First-principles data

DFT (r2SCAN) run on orthorhombic ZrFe4Ge2 (Pnnm) (remark: metallic, and in good metals electrons carry most of the heat) finished: B/G ratio = 2.23, longitudinal wave speed cL = 5.52 km/s, shear-wave speed cs = 2.92 km/s, average sound speed v_avg = 3.27 km/s, Debye temperature = 402 K, minimum lattice thermal conductivity = 1.1 W/m·K
DFT (r2SCAN) run on tetragonal Ru2TiAl (P4/mmm) finished: volume per atom = 13.8 Å³/atom